Computed values

Task: estimate the PET-OMat-S (machine-learned potential) result for Mg2HfSiO6 (R3) (+2.4% uniaxial strain along [0001]).
Answer: atomic volume 10 A^3/atom

Q: What does PBE give for Fe2CoPt (Amm2) (+3% uniaxial strain along [001], other dimensions held)?
A: The magnetization M is 1.9 μB/atom.

Q: What does rev-vdW-DF2 give for SnReSe2Te2 (Pm) (at 4.5 GPa)?
A: The density of states within about 0.2 eV of the Fermi energy is 0.440 states/eV per atom.

Q: What does r2SCAN+D3(BJ) give for a 2D slab of BiSbTe3 (remark: doubtful)?
A: The IP is 5.3 eV.